DFT results

compound, space group, case, theory, ⟨d_NN⟩ [angstrom], distance between the top and bottom atomic planes of the slab [angstrom], minimum atomic pair distance r_min [angstrom]
Zn3SO2, Cmc21, "(110) surface, 5.1 Å film", r2SCAN meta-GGA, 1.970, 4.390, 1.886